Calculated properties

1. LaSeBr (Pnma): PBEsol electron effective mass 0.90 m_e